aqueous half-reaction [Mn(OH)4(H2O)2]⁻ + e⁻ ⇌ [Mn(OH)4]²⁻ + 2 H2O by ωB97M-V/C-PCM//B3LYP-D4 with no outer waters and a literature proton hydration energy (remark: the same calculation in ωB97M-V/SMD missed its lab check; a structure keeps a stray imaginary mode) -> standard reduction potential vs SHE -0.62 V
aqueous half-reaction [MoO3F(OH)]²⁻ + H2O + H⁺ + e⁻ ⇌ [MoOF(OH)4]²⁻ by LC-ωPBE-D3(BJ)/SMD//B3LYP-D4 with no outer waters (remark: the same calculation in ωB97M-V/SMD missed its lab check; the method's mean absolute error on like measurements is 0.44 V) -> standard reduction potential vs SHE -0.11 V
aqueous half-reaction [Sn(C2O4)(OH)4]²⁻ + 2 H⁺ + 2 e⁻ ⇌ [Sn(C2O4)(OH)2]²⁻ + 2 H2O, ligand, in any protonation state: oxalate by ωB97M-V/SMD//B3LYP-D4 with 12 explicit outer waters (remark: the method's mean absolute error on like measurements is 0.19 V) -> standard reduction potential vs SHE -0.06 V
the aqueous half-reaction [RuO2(H2O)4]²⁺ + 2 e⁻ ⇌ [Ru(OH)4(H2O)2] by ωB97M-V/SMD//B3LYP-D4 with 12 explicit outer waters (remark: the method's mean absolute error on like measurements is 0.19 V) -> standard reduction potential vs SHE 1.58 V
aqueous half-reaction [RuF3(OH)2(H2O)]⁻ + H⁺ + e⁻ ⇌ [RuF3(OH)(H2O)2]⁻ by PBE0-D3(BJ)/SMD//B3LYP-D4 with 12 explicit outer waters (remark: the method's mean absolute error on like measurements is 0.19 V) -> standard reduction potential vs SHE 0.69 V
aqueous half-reaction [Ru(OH)4(H2O)2] + e⁻ ⇌ [Ru(OH)4(H2O)2]⁻ by LC-ωPBE-D3(BJ)/SMD//B3LYP-D4 with no outer waters and a literature proton hydration energy (remark: the same calculation in ωB97M-V/SMD missed its lab check; the method's mean absolute error on like measurements is 0.44 V) -> standard reduction potential vs SHE -0.11 V
the aqueous half-reaction [Sn(C6H4O2)(OH)2(H2O)2] + 2 e⁻ ⇌ [Sn(C6H4O2)(OH)2]²⁻ + 2 H2O, ligand, in any protonation state: catecholate by PBE0-D3(BJ)/SMD//B3LYP-D4 with no outer waters and a literature proton hydration energy (remark: the same calculation in ωB97M-V/SMD missed its lab check; the method's mean absolute error on like measurements is 0.38 V) -> standard reduction potential vs SHE -0.48 V
the aqueous half-reaction [SnCl3(H2O)3]⁺ + 2 e⁻ ⇌ [SnCl3]⁻ + 3 H2O by r²SCAN-D4/SMD//B3LYP-D4 with no outer waters and a literature proton hydration energy (remark: the same calculation in ωB97M-V/SMD missed its lab check; the method's mean absolute error on like measurements is 0.26 V) -> standard reduction potential vs SHE 0.56 V
electrode reaction [AuCl2(H2O)2]⁺ + 2 e⁻ = [AuCl2]⁻ + 2 H2O in water by DLPNO-CCSD(T)/CBS//B3LYP-D4 plus ωB97M-V/SMD solvation with no outer waters and a literature proton hydration energy (remark: the same calculation in ωB97M-V/SMD missed its lab check; the method's mean absolute error on like measurements is 0.29 V) -> standard reduction potential vs SHE 1.70 V
aqueous half-reaction [Fe(NH3)5(H2O)]³⁺ + e⁻ ⇌ [Fe(NH3)5(H2O)]²⁺ by r²SCAN-D4/SMD//B3LYP-D4 with no outer waters and a literature proton hydration energy (remark: the same calculation in ωB97M-V/SMD missed its lab check; the method's mean absolute error on like measurements is 0.26 V) -> standard reduction potential vs SHE 0.48 V
aqueous half-reaction [Cu(CHN4)(H2O)4]⁺ + e⁻ ⇌ [Cu(CHN4)(H2O)2] + 2 H2O, ligand, in any protonation state: tetrazolate by PBE0-D3(BJ)/SMD//B3LYP-D4 with no outer waters and a literature proton hydration energy (remark: the same calculation in ωB97M-V/SMD missed its lab check; the method's mean absolute error on like measurements is 0.38 V; a structure keeps a stray imaginary mode) -> standard reduction potential vs SHE 0.52 V
aqueous half-reaction [Co(OH)3(H2O)3] + H⁺ + e⁻ ⇌ [Co(OH)2(H2O)4] by r²SCAN-D4/SMD//B3LYP-D4 with no outer waters (remark: the same calculation in ωB97M-V/SMD missed its lab check; the method's mean absolute error on like measurements is 0.26 V) -> standard reduction potential vs SHE 0.74 V
aqueous half-reaction [Co(NH3)6]³⁺ + e⁻ ⇌ [Co(NH3)6]²⁺ by PBE0-D3(BJ)/SMD//B3LYP-D4 with 12 explicit outer waters (remark: the method's mean absolute error on like measurements is 0.19 V; a structure keeps a stray imaginary mode) -> standard reduction potential vs SHE 0.34 V
aqueous half-reaction [VF3(H2O)3] + e⁻ ⇌ [VF3(H2O)3]⁻ by LC-ωPBE-D3(BJ)/SMD//B3LYP-D4 with no outer waters and a literature proton hydration energy (remark: the same calculation in ωB97M-V/SMD missed its lab check; the method's mean absolute error on like measurements is 0.44 V) -> standard reduction potential vs SHE -1.43 V
aqueous half-reaction [Ru(C2H7NO)(H2O)4]³⁺ + e⁻ ⇌ [Ru(C2H7NO)(H2O)4]²⁺, ligand, in any protonation state: ethanolamine by ωB97M-V/C-PCM//B3LYP-D4 with no outer waters and a literature proton hydration energy (remark: the same calculation in ωB97M-V/SMD missed its lab check) -> standard reduction potential vs SHE 1.52 V
the aqueous half-reaction [SnCl(OH)4(H2O)]⁻ + 2 H⁺ + 2 e⁻ ⇌ [SnCl(OH)2]⁻ + 3 H2O by LC-ωPBE-D3(BJ)/SMD//B3LYP-D4 with no outer waters (remark: the same calculation in ωB97M-V/SMD missed its lab check; the method's mean absolute error on like measurements is 0.44 V) -> standard reduction potential vs SHE 0.25 V
aqueous half-reaction [AsO(OH)3] + 2 H⁺ + 2 e⁻ ⇌ [As(OH)3] + H2O by PBE0-D3(BJ)/SMD//B3LYP-D4 with no outer waters (remark: the same calculation in ωB97M-V/SMD missed its lab check; the method's mean absolute error on like measurements is 0.38 V) -> standard reduction potential vs SHE 0.62 V
the aqueous half-reaction [SbCl2(OH)4]⁻ + 2 H⁺ + 2 e⁻ ⇌ [SbCl2(OH)2]⁻ + 2 H2O by ωB97M-V/SMD//B3LYP-D4 with 12 explicit outer waters (remark: the method's mean absolute error on like measurements is 0.19 V) -> standard reduction potential vs SHE 0.65 V
aqueous half-reaction [WO(OH)3(H2O)2] + H⁺ + e⁻ ⇌ [W(OH)4(H2O)2] by r²SCAN-D4/SMD//B3LYP-D4 with 12 explicit outer waters (remark: the method's mean absolute error on like measurements is 0.30 V) -> standard reduction potential vs SHE -1.10 V
aqueous half-reaction [Co(OH)3(H2O)3] + e⁻ ⇌ [Co(OH)3(H2O)]⁻ + 2 H2O by r²SCAN-D4/SMD//B3LYP-D4 with no outer waters and a literature proton hydration energy (remark: the same calculation in ωB97M-V/SMD missed its lab check; the method's mean absolute error on like measurements is 0.26 V) -> standard reduction potential vs SHE 0.24 V
aqueous half-reaction [AuCl(H2O)3]²⁺ + 2 e⁻ ⇌ [AuCl(H2O)] + 2 H2O by PBE0-D3(BJ)/SMD//B3LYP-D4 with 12 explicit outer waters (remark: the method's mean absolute error on like measurements is 0.19 V) -> standard reduction potential vs SHE 1.43 V
aqueous half-reaction [VO3Cl]²⁻ + H2O + H⁺ + e⁻ ⇌ [VOCl(OH)3]²⁻ by PBE0-D3(BJ)/SMD//B3LYP-D4 with 12 explicit outer waters (remark: the method's mean absolute error on like measurements is 0.19 V) -> standard reduction potential vs SHE 0.47 V
aqueous half-reaction [RuF6]²⁻ + e⁻ ⇌ [RuF6]³⁻ by r²SCAN-D4/SMD//B3LYP-D4 with 12 explicit outer waters (remark: the method's mean absolute error on like measurements is 0.30 V) -> standard reduction potential vs SHE -0.07 V
aqueous half-reaction [MoOF4(H2O)] + e⁻ ⇌ [MoOF4(H2O)]⁻ by r²SCAN-D4/SMD//B3LYP-D4 with 12 explicit outer waters (remark: the method's mean absolute error on like measurements is 0.30 V) -> standard reduction potential vs SHE 0.81 V